DFT results

| crystal | symmetry | theory | result |
|---|---|---|---|
| In2Ga2Al3N7 | #160 | HSE | computed smallest direct gap 1.739 eV |
| MgP4 | #14 | HLE16 | computed smallest direct gap 1.444 eV |
| SrSe2 | C2/c | HSE | computed smallest direct gap 1.536 eV |
| B4NAs3 | Amm2 | HSE03 | computed smallest direct gap 0.167 eV |
| AgGaCl3Br | #1 | HISS | computed smallest direct gap 5.480 eV; shear modulus (Hill average) 1.94 GPa; Young's modulus (Hill average) 5.00 GPa; Poisson's ratio (Hill average) 0.288; longitudinal speed of sound in a polycrystal 1.464 km/s; transverse speed of sound in a polycrystal 0.799 km/s |
| Hf2As2Se | P-3m1 | HSE | computed smallest direct gap 0.795 eV |
| Pb5ZnSe2Te4 | #156 | vdW-DF-C09 | computed smallest direct gap 0.811 eV |
| NaLu2NbO6 | R3 | SOGGA | computed smallest direct gap 3.709 eV |